First-principles data

Formula & Symmetry & System & Method & Remark & Total magnetic moment per atom [μB per atom] & experiment \\
\hline
L12 Pt3Fe & Pm-3m & - & vdW-DF-cx & not the ground state & 1.02 & Pt3Fe (disordered, Fm-3m): saturation moment per atom = 1 μB (disordered by plastic deformation, 24.9 at.% Fe) \\
CoNiCu & - & (100) film, about 12 Å thick ({0001} on the underlying hexagonal axes) & r2SCAN & - & 0.81 & - \\